r²SCAN+rVV10 predicts that the reaction [C2H3O2]* + Ru(EtCp)(NC4H4) → EtCp* + [C2H3O2]Ru(NC4H4) (Ru(EtCp)(NC4H4) = (ethylcyclopentadienyl)(pyrrolyl)ruthenium) at a full inhibitor layer of acetic acid (bound by AcOH + OH* → C2H3O2* + H2O; 0.7 per nm²) on methylated amorphous SiO2 (a model of SiOCH), with 2.8 Si-CH3 and 1.4 OH per nm² (1.45 nm² cell) (remark: not checked against measurements; one patch of a glass that a learned potential made; the slab may have a lower form) has a net reaction energy with reactants and products at infinite separation of 2.89 eV.
r²SCAN+rVV10//rev-vdW-DF2 predicts that CH3NC(CH3)(O)NCH3* → Me-amd* + O* on the Ru(10-15) surface (Me-amd: N,N'-dimethylacetamidinate) (remark: not checked against measurements) has a ΔE_r (each adsorbed species calculated separately) of -1.32 eV.
r²SCAN+rVV10//rev-vdW-DF2 gives SiH3Cl* → SiH2Cl* + H* on Si-terminated tetragonal MoSi2(112) with 16.9 preadsorbed Si atoms/nm² (A = 1.24 nm²) (remark: not checked against measurements; the surface itself rearranges; the layer rearranges into a lower form than its reference; the layer has a lower arrangement that the search missed) a ΔE_r (each adsorbed species calculated separately) of -1.45 eV.
optB88-vdW//rev-vdW-DF2 gives the elementary step Ta(NH3)F2* → Ta(NH2)F2* + H* on the N-terminated (10-11) surface of ε-phase TaN (remark: this method puts whole depositions too far uphill) a ΔE_r (each adsorbed species calculated separately) of -1.42 eV.